Calculated properties

When tetragonal Cd2SSe (space group P4/mmm) (-1.6% uniaxial deformation along [001]) is calculated with PBEsol+D3, the volume is 21 Å³ per atom.